Task: estimate the SevenNet-0 (machine-learned potential) result for Sc3Pd2Ni (space group P-3m1).
Answer: formation energy -0.78 eV per atom

Q: What does DFT-PBEsol give for the (11-20) surface plane of sodium peroxide (NaO) (space group P6_3/mmc, No. 194) (3.7 Å film)?
A: The calculated smallest direct gap is 1.215 eV.